When MnFe5GeGa (Amm2, #38) (under uniaxial strain of +1.5% in the [010] direction) is calculated with HSE (remark: doubtful), the elastic strain energy is 2.003 meV atom⁻¹ and the σ_uniaxial (tensile > 0) is 2.905 GPa. When Sr2IrPt3Al4 (P-4m2, #115) is calculated with r²SCAN, the formation energy from the elements is -1.02 eV atom⁻¹. When NbP6O12 (R-3, #148) is calculated with r2SCAN-L, the DOS near E_F (about ±0.4 eV) is 0.276 states/eV per atom. When C4Cl3CoO4Ge (R3, #146) is calculated with DD-RSH-CAM, the calculated band gap is 7.18 eV. We ran WC on fluorite-type NiSi2 ((001) biaxial strain, ε = +1.5%) and found that its DOS near E_F (about ±0.2 eV) is 0.297 states/eV per atom, its mean Fermi velocity ⟨v_F⟩ is 6.797 10⁵ m/s, its elastic strain energy is 2.733 meV atom⁻¹ and its average in-plane normal stress (+ tensile, − compressive) is 2.158 GPa. We ran DFT-LDA on Hf3TaC4 (Pm-3m, #221) and found that its DOS near E_F (about ±0.2 eV) is 0.182 states/eV per atom, its G_H is 213.6 GPa, its VRH-averaged elastic modulus E is 515.1 GPa, its elastic constant C11 is 624.6 GPa, its elastic constant C12 is 125.3 GPa and its elastic constant C44 is 192.5 GPa. We ran GGA-PBEsol on Cd3GeS3Te (Amm2, #38) and found that its electron band mass is 0.40 m0. We ran SOGGA on Zr3Bi2Sb (Cmcm, #63) and found that its DOS near E_F (about ±0.4 eV) is 0.635 states/eV per atom.